Simulation summary

Within r²SCAN+rVV10, an m-HfO$_2$ ($\bar{1}$11) slab in vacuum (P21/c, 6 cation layers) (Lu-doped in the first subsurface cation layer, 2 Lu on Hf sites and 1 oxygen vacancy per 44 Å², unpassivated) (remark: not checked against measurements) is found to have a mean effective coordination number of Lu of 6.6, a mean bond length of Lu of 2.240 Å, a mean Bader charge of Lu of 2.13 e, a shortest distance from Lu to Lu of 3.59 Å, a shortest distance from Lu to O vacancy of 3.43 Å and a mean change in the bond vectors far from the dopants of 0.06 Å.